DFT results

Calculations on Ta2WCN2 (Amm2) (-1.5% uniaxial strain along [010]) with r2SCAN+rVV10 yield a mean density of states in a window of roughly ±0.2 eV centred on E_F of 0.121 states/eV per atom, an energy relative to the unstrained structure of 3.902 meV per atom and a uniaxial stress σ (positive in tension) of -7.211 GPa.
Calculations on AuZnScC2 (#115) with WC yield a mean density of states in a window of roughly ±0.2 eV centred on E_F of 0.672 states/eV per atom.
Calculations on CoFe (P-6m2) with WC (remark: doubtful: a missing or small moment may come from starting with too little spin, or none) yield a mean density of states in a window of roughly ±0.2 eV centred on E_F of 1.714 states/eV per atom and a ⟨v_F⟩ of 2.585 10⁵ m/s.
With r²SCAN, we obtain for RuCu3 (P-6m2) a mean density of states in a window of roughly ±0.2 eV centred on E_F of 0.697 states/eV per atom and a ⟨v_F⟩ of 4.757 10⁵ m/s.